{"formula": "Mo", "sg": "Im-3m", "case": "ordered alloy with Li on 1 of 16 Mo sites, neutral Mo15Li supercell, space group Pm-3m", "xc": "PBEsol", "average lattice constant a (per host unit cell) [angstrom]": 3.118}
{"formula": "W", "sg": "Im-3m", "case": "ordered alloy with Si on 1 of 16 W sites, neutral W15Si supercell, space group Pm-3m", "xc": "PBEsol", "average lattice constant a (per host unit cell) [angstrom]": 3.139}